When GaGeO3 in P-31m is calculated with r²SCANh, the V/N is 12.3 Å³/atom.
We ran r2SCAN meta-GGA on SrAg$_6$Si$_2$ (strontium silver silicide) in P4/mmm and found that its computed E$_g$ is 0.00 eV.
When the (010) face of ScTe$_5$ (scandium telluride) in P$\bar{1}$ is calculated with r2SCAN meta-GGA, the IP is 5.20 eV.
When Cr$_4$Ti$_2$O$_9$ (chromium titanium oxide) in Cc is calculated with r²SCAN+U, the bulk modulus is 214 GPa.